When ScGaAlN3 (I4mm) (at 2.5 GPa) is calculated with PBEsol, the lowest ω$_{opt}$(Γ) (< 0 if imaginary) is 144.2 cm⁻¹, the isotropic average of the lattice thermal conductivity tensor at 300 K is 6.866 W/m·K, the lattice thermal conductivity perpendicular to the c axis at 300 K is 7.901 W/m·K, the κ$_{L}$ along the c axis at 300 K is 4.796 W/m·K and the isotopically pure lattice thermal conductivity κ$_{pure}$ at 300 K, averaged over x, y and z is 6.878 W/m·K.

When TlMnF$_{6}$ (No. 148) (cell parameters taken from TlCoF$_{6}$) is calculated with PBEsol, the net magnetic moment μ is 0.27 μB/atom.